Formula  Symmetry  Case  Functional  Remark  Result
boron-doped wurtzite AlN (4.17% of cation sites)  -  (0001) film, +2% biaxial strain, one Al₄₆B₂N₄₈ SQS, single-domain  r2SCAN+rVV10  not checked against measurements  elastic modulus C11 375 GPa; elastic modulus C12 113 GPa; elastic modulus C13 108 GPa; elastic modulus C33 333 GPa; elastic modulus C44 131 GPa
Nb  -  substitutional Pd atom  RPBE  the same calculation in PBEsol missed its lab check  relaxation volume -3.6 Å^3; slope of the defect formation energy versus biaxial strain in the (110) plane (tensile positive) 19 meV/%; ∂E_form/∂ε for [100] uniaxial loading with free lateral relaxation, tensile strain positive 11 meV/%
LaF₃(0001) slab  -  ligand transfer F* + AlCl(CH3)2 → Cl* + AlF(CH3)2, which hands Cl to a top La atom (originally bonded to 9 F), surface area of 1.33 nm² per cell  HSE06-D3(BJ)//r2SCAN+rVV10  not checked against measurements  ΔE_ads before reaction (negative if bound) -2.01 eV; energy of the separated products relative to the separated reactants -0.45 eV; E(adsorbed products) − E(separated reactants) -2.59 eV; E_des of the gaseous product 2.15 eV
SiO₂ glass  -  reaction Si-O + HCl → Si-Cl + H-O of one molecule with one Si-O bond, lowest of all such bonds tested  PBE0-D3(BJ) on r2SCAN+rVV10 geometries  the same calculation in r2SCAN+rVV10 missed its lab check on reaction energies; a learned potential made the glass  energy of the product minus that of the free molecule plus the empty glass -0.45 eV
Si0.5Ge0.5(100), with OH on each dimer's Si and H on its Ge, on alternate sides of the row, after replacing 1.6 OH per nm² by Cl  -  reaction OH(surface) + HCl(g) → Cl(surface) + H2O(g), 1.23 nm² cell  rev-vdW-DF2//r2SCAN+rVV10  r2SCAN+rVV10 missed its lab check on metals; one random arrangement of the alloy  ΔE_r averaged over coverage from 0 to this value -0.25 eV; mean reaction energy between 0.8 nm⁻² and this coverage -0.20 eV
(2×1) dimer reconstruction of silicon (100) bearing one chemisorbed hydrogen atom on each dimer atom  -  reaction Si-H* + GaEt3 → Si-GaEt2* + C2H6 (ligand exchange on a hydrogen-ended surface), in-plane supercell area of 1.18 nm²  RPBE//r2SCAN+rVV10  not checked against measurements  ΔE_ads of the pre-reaction complex (negative when bound) 0.48 eV; E_rxn (non-interacting reactants to non-interacting products) -0.63 eV; energy change on going from infinitely separated reactants to surface-bound products, before any desorb -0.15 eV; gaseous product desorption energy -0.48 eV
[Al(C₂O₄)(H₂O)₄]+ in water  -  octahedral, singlet, ligand bound by 2 carboxyl O; ligand, in any protonation state: oxalate  B3LYP-D4/C-PCM with no outer waters  -  minimum Al–O_carboxyl bond distance 1.859 Å; d_max(Al–O_carboxyl) 1.870 Å; shortest aluminum–water bond length 1.907 Å; d_max(Al–OH2) 1.941 Å
amorphous indium zinc oxide with an atomic In:Zn ratio of 1:2  -  Zn atom (bonded to 4 O; 3.13 Å from the defect) at an O vacancy (charge +2; the missing O was bonded to 4 In; nearest metals In at 2.1 Å, In at 2.2 Å, In at 2.4 Å, In at 2.8 Å and Zn at 3.0 Å)  DFT (r2SCAN)  not checked against measurements; a learned potential made the glass; includes a lasting rearrangement of the glass; without the cell's charged background, about 0.2 eV higher per unit of positive charge; with the core hole its sign may differ  initial-state Zn 1s core-level binding energy shift relative to the Zn average in the defect-free film 0.06 eV; initial-state contribution to the Zn 1s binding energy shift, referenced to the same atom with no defect present -0.33 eV
reduced-density amorphous InGaZnO₄ (ρ = 5.24 g cm⁻³)  -  O atom (bonded to 3 In and 1 Ga at 2.08 to 2.17 Å), no defects, quench #7  HSE06 on r2SCAN geometries  such values missed their lab check; a learned potential made the glass  C_Q (e²qQ/h) of ¹⁷O -2.77 MHz
SiH3 adsorbed on bare Ru(0001)  -  coverage 0.99 per nm², intact  vdW-DF2  the same calculation in r2SCAN+rVV10 missed its lab check; at best metastable, as a reacted form is lower in r2SCAN+rVV10  adsorption energy, negative when adsorption is favourable -2.21 eV
amorphous 3:1:2 indium-gallium-zinc oxide  -  O atom (bonded to 2 In and 1 Ga; 2.97 Å from the defect) at an O vacancy holding one H (charge +1; as H on metal; the missing O was bonded to 2 In and 1 Ga; nearest metals In at 2.0 Å, In at 2.4 Å, Ga at 2.4 Å, Ga at 3.2 Å and Zn at 3.5 Å)  HSE06 on r2SCAN geometries  such values missed their lab check; a learned potential made the glass  C_Q (e²qQ/h) of ¹⁷O 6.49 MHz
bixbyite In2O3  Ia-3  Ca on In's site, C2-symmetric In site, charge -1, no free-carrier scattering  PBEsol (partly with r2SCAN force constants) + T-matrix and Boltzmann transport  the same calculation in r2SCAN missed its lab check on dopants that give free carriers; the defect's scattering is probably a little low  lattice heat conductivity for 1 × 10¹⁷ defects per cubic centimetre at 300 K 12.8 W/(m·K); κ_lat(300 K) at a defect concentration of 1×10¹⁸ cm⁻³ 12.8 W/(m·K); phonon thermal conductivity at 300 K and a defect density of 1 × 10¹⁹ cm⁻³ 12.7 W/(m·K); κ_ph (T = 300 K, N_def = 1 × 10²⁰ cm⁻³) 12.2 W/(m·K); phononic thermal conductivity at 300 K with 1 × 10²¹ defects per cubic centimetre 9.67 W/(m·K)
pristine C54-TiSi₂(001)  -  MoCl5 adsorbed on a full inhibitor layer of butylphosphonic acid (bound by BuPO3H2 → PC4H10O3* + H*; 3.8 per nm²), less one molecule per cell,, A = 1.57 nm² per cell  transition-state theory on optB88-vdW//r2SCAN+rVV10  not checked against measurements; the adsorbed precursor is ionized, so this holds only at about one per cell; the slab has a lower form; with estimated vibrations  activation energy for molecular desorption from the Arrhenius equation at 400 °C 1.92 eV; 250 °C rate constant for desorption as the intact molecule, as log10(k/s⁻¹) -1.7; 400 °C rate constant for desorption as the intact molecule, as log10(k/s⁻¹) 2.5; 550 °C rate constant for desorption as the intact molecule, as log10(k/s⁻¹) 5.1
aqueous cleavage of the Si-H bond of Si(OSiH3)(SiH3)2-H (a cluster model of silicon's native oxide) by F⁻  -  explicit solvation by 3 further H2O, 1 mol dm⁻³ etchant, by an associative mechanism  LC-ωPBE-D3(BJ)/SMD//B3LYP-D4  this method missed its lab check  Gibbs energy of activation at 25 °C taken as the largest increase from the reactants or any preceding minimum 93.5 kJ/mol; log₁₀(k_TST/s⁻¹) per bond (25 °C, [etchant] = 1 M) -3.6
reaction Si(OH)₂F-OSiH₃ + HF + CH3COOH (aq, Si-O cleavage, SiO₂ cluster model)  -  explicit solvation by 3 extra waters, 1 molar etchant in preassociated form, associative channel  PBE0-D3(BJ)/SMD//B3LYP-D4  this method missed its lab check  Gibbs energy of activation at 25 °C taken as the largest increase from the reactants or any preceding minimum 42.1 kJ/mol; log10(k_Eyring/s⁻¹) per bond at 25 °C with 1 mol/L pre-associated etchant 5.4
gas-phase reaction SiPh(OMe)3 + HF → SiF(OMe)3 + C6H6  -  -  ωB97M(2)//PBE0-D3(BJ)  not checked against measurements; the barrier from the reactants' complex may be much higher  one-step activation enthalpy at 298 K relative to the separated reactants 122.8 kJ/mol
gas-phase reaction TaF4I → TaF4 + I  -  -  a collision-limit estimate on ωB97M(2)//PBE0-D3(BJ)  not checked against measurements  log10 of an upper bound on the high-pressure rate constant in s⁻¹ at 200 °C -12.8; log10 of an upper bound on the high-pressure rate constant in s⁻¹ at 300 °C -7.6; log10 of an upper bound on the high-pressure rate constant in s⁻¹ at 400 °C -4.0
gas-phase ion-pair formation e⁻ + SiF2(NMe2) → SiF2⁻ + NMe2⁺ + e⁻  -  -  PBE0-D3(BJ)//ωB97X-D3(BJ)  not checked against measurements; a ground state's spin is unsure; the ion is taken intact, though it has a lower isomer  thermodynamic energy threshold E_thr at 0 K 10.35 eV
Si₂ON₂  Cmc2₁  Co at an interstitial site  r2SCAN with HSE06 band edges  a lower state may be missing  highest stable charge state 2 e
the gas-phase protolysis MoCl5 + N2H4 → Mo(NH2NH)Cl4 + HCl  -  -  ωB97M-V//ωB97X-D3(BJ)  -  Eckart κ(T) for the highest transition state at T = 100 °C 1; Eckart κ(T) for the highest transition state at T = 200 °C 1; Eckart κ(T) for the highest transition state at T = 300 °C 1; Eckart κ(T) for the highest transition state at T = 400 °C 1
AlMo₃  Pm-3n  freestanding 0.43-nm-thick (100)-oriented thin film, 3-layer slab, Al/Mo-terminated on both sides  DFT (r2SCAN)  magnetic here, unlike the bulk, perhaps spuriously; functionals differ widely on its moments  g(E_F), electronic density of states per atom at the Fermi level 0.826 states/(eV atom)
ML HfS₂ atop polar ML CuInP₂S₆  -  √3×√3 supercell stacked on 1×1 with a 30° rotation, lattice mismatch taken up by the polar layer, whose dipole points away from the HfS₂ on its side without Cu  rev-vdW-DF2 with spin-orbit coupling  not checked against measurements  VBM energy difference ΔE_VBM (HfS₂ minus polar layer) 0.119 eV; valence-band maximum (VBM) energy of HfS₂ aligned to the vacuum beneath the polar layer -5.995 eV; conduction band edge difference (HfS₂ minus polar layer) -0.146 eV; E_CBM(HfS₂) − E_vac(below the polar layer) -4.898 eV
reaction ZrF₄(OH₂)(g) + e⁻ → ZrF₃(OH₂)⁺(g) + F⁻(g) + e⁻  -  -  B2GP-PLYP-D3(BJ)//ωB97X-D3(BJ)  not checked against measurements  thermodynamic energy threshold E_thr at 0 K 9.63 eV
P21/c Hf₀.₅Zr₀.₅O₂ with 6.25% of the cations replaced by Gd, charge-balanced by O vacancies at 1.56% site concentration  -  +3% biaxial strain relative to the polar phase's (111) plane, lowest-energy orientation for this phase, one Hf₁₅Zr₁₅Gd₂O₆₃ SQS cell  DFT (r2SCAN)  not checked against measurements  pseudocubic short-axis length 5.030 Å; median of the three pseudocubic lattice parameters 5.193 Å; longest edge of the pseudocubic cell 5.358 Å